Simulation summary

Pm-3m SmRh(111) on Pnma PtSi(101); r²SCAN+rVV10; work of separation 3.32 J m-2; shortest film–substrate distance 2.30 Å; work function of SmRh minus that of PtSi -1.40 eV
Pt(001)/BeO(10−10) interface; r²SCAN+rVV10 (remark: this method failed a lab check: a work of adhesion's change between two substrates); work of separation 0.92 J m-2; effective work of adhesion min(W_sep, 2γ_metal) 0.92 J m-2; wetting angle θ 129 deg
AlAs/In0.3125Ga0.6875As0.75P0.25 heterojunction, pseudomorphic on Al0.625Ga0.375As(001); HSE06 + SOC; conduction band offset (In0.3125Ga0.6875As0.75P0.25 relative to AlAs) -0.275 eV; valence band offset (AlAs relative to In0.3125Ga0.6875As0.75P0.25) -0.554 eV; theoretical band gap Eg of AlAs 1.985 eV; theoretical band gap Eg of In0.3125Ga0.6875As0.75P0.25 1.156 eV
SiC(110) (F-43m) deposited on trigonal TiS2(0001); r²SCAN+rVV10; work of separation 0.59 J m-2; shortest film–substrate distance 2.31 Å; dipole potential step across the interface -0.28 eV
Te impurity on the N site at the Pd(001)/GaN(0001) interface, 0.71×10¹⁴ per cm²; r2SCAN (remark: the reference site may not be converged; an idealized interface; this method failed its lab check on Si and Ge); energy of segregation to the interface from within GaN -3.25 eV
WNi4 on GaSb(001); r2SCAN; γ_int 0.66 J m-2
Zn(0001)/CaCO3(10−14) interface; r²SCAN+rVV10 (remark: this method failed its lab check); work of separation 0.44 J m-2; effective work of adhesion min(W_sep, 2γ_metal) 0.44 J m-2; wetting angle θ 103 deg
film of crystalline NbTc on ZrO2, interfacial oxygen 7 nm⁻²; r2SCAN (remark: a learned potential made the glass); workfunction of the detached gate metal 5.253 eV; ideal work of separation with unrelaxed surfaces 3.370 J m-2
Li(110)/Ti-terminated Ti5Si3(0001) interface; r²SCAN+rVV10; work of separation 1.90 J m-2; effective work of adhesion min(W_sep, 2γ_metal) 1.10 J m-2; wetting angle θ 0 deg; film–substrate separation 1.33 Å
film of cubic SrHg(110) on cubic CdS(110); r²SCAN+rVV10 with HSE06 band edges (remark: this method failed a lab check: a barrier's change between two metals on one substrate); Ec − EF at the interface 0.21 eV; EF − Ev at the interface 1.90 eV
Pt3Sn(111)/CaCO3(10−14) interface; r²SCAN+rVV10 (remark: this method failed a lab check: a work of adhesion's change between two substrates); work of separation 0.69 J m-2; effective work of adhesion min(W_sep, 2γ_metal) 0.69 J m-2; wetting angle θ 126 deg
rhombohedral PtCoO2(01-12) deposited on rhombohedral NaHF2(01-12); r²SCAN+rVV10 (remark: this method failed a lab check: work of separation); work of separation 0.51 J m-2
Al2O3 on SiGe; r²SCAN with hybrid band edges (remark: a learned potential made the glass; this method failed its lab check); electron tunneling barrier 2.337 eV; hole tunneling barrier 4.032 eV
Ca on CdSe(10-10); r2SCAN; γ_int -4.46 J m-2
Rh(001)/MoO3(100) interface; r²SCAN+rVV10 (remark: this method failed a lab check: a work of adhesion's change between two substrates); work of separation 1.20 J m-2; effective work of adhesion min(W_sep, 2γ_metal) 1.20 J m-2; wetting angle θ 128 deg
YZn12/α-Ga2O3(0001) contact; r2SCAN; γ_int -0.22 J m-2
cubic V3Sn(111) deposited on cubic CaF2(111); r²SCAN+rVV10 (remark: this method failed a lab check: work of separation); work of separation 1.48 J m-2
P-4m2 InGaAs2(100) [zincblende (110)] on Fm-3m Cs2PtCl6(110); r²SCAN+rVV10 with HSE06 band edges; valence band offset (InGaAs2 relative to Cs2PtCl6) 2.42 eV; conduction band offset (InGaAs2 relative to Cs2PtCl6) -0.18 eV
cubic TaC(100) deposited on orthorhombic ZrO2(100); r²SCAN+rVV10; shortest film–substrate distance 2.07 Å; dipole potential step across the interface -0.69 eV
Pb(111)/Mo5Si3(101) interface; r²SCAN+rVV10; work of separation 1.80 J m-2; effective work of adhesion min(W_sep, 2γ_metal) 0.93 J m-2; wetting angle θ 0 deg; film–substrate separation 2.01 Å
P21 HfZrO4(001) on Im-3m Nb(100); r²SCAN+rVV10 (remark: an idealized interface; this method failed its lab check); clamped-ion interfacial 1/C -2.1 m²/F; added EOT (electronic response only) -0.7 Å
cubic TiC(100) deposited on hexagonal MoS2(0001); r²SCAN+rVV10; shortest film–substrate distance 2.80 Å; dipole potential step across the interface -0.03 eV
NiSb/H-terminated diamond(110) contact; r2SCAN; γ_int -0.28 J m-2
TaAl3/GaN(10-10) contact; r²SCAN with HSE06 band edges (remark: this method failed its lab check); Ec − EF at the interface 0.84 eV; EF − Ev at the interface 2.31 eV
film of rhombohedral MoS2(0001) on cubic PbTiO3(100); r²SCAN+rVV10 with HSE06 band edges; valence band offset (MoS2 relative to PbTiO3) 0.30 eV; conduction band offset (MoS2 relative to PbTiO3) -0.99 eV
Ga0.6Ge0.4O1.24N0.31 on GaN; dielectric-dependent PBE0 (remark: a learned potential made the glass); theoretical energy gap of the insulator 4.256 eV
cubic Pd(100) deposited on TiSi2(010) (Cmcm); r²SCAN+rVV10; work of separation 4.72 J m-2; shortest film–substrate distance 2.33 Å; work function of Pd minus that of TiSi2 -0.14 eV
tetragonal InGaAs2(100) [zincblende (110)] deposited on orthorhombic ZrO2(110); r²SCAN+rVV10; work of separation 0.78 J m-2; shortest film–substrate distance 1.83 Å; dipole potential step across the interface 1.16 eV
film of cubic La2Zr2O7(110) on cubic ScAuSn(110); r²SCAN+rVV10 with HSE06 band edges; valence band offset (La2Zr2O7 relative to ScAuSn) -4.28 eV; conduction band offset (La2Zr2O7 relative to ScAuSn) 1.11 eV
TiSi2(111) (Fddd) deposited on orthorhombic SnS(100); r²SCAN+rVV10; shortest film–substrate distance 2.28 Å; dipole potential step across the interface 0.35 eV
film of crystalline Rh3Pt on Al2O3, interfacial oxygen 2 nm⁻²; r²SCAN with HSE06 band edges (remark: a learned potential made the glass; doubtful); EF − Ev at the interface 2.944 eV
I4/m Hf5Te4(110) on P-3m1 AgScSe2(10-14); r²SCAN+rVV10 with HSE06 band edges (remark: this method failed a lab check: a barrier's change between two metals on one substrate); Ec − EF at the interface 1.46 eV; EF − Ev at the interface -0.11 eV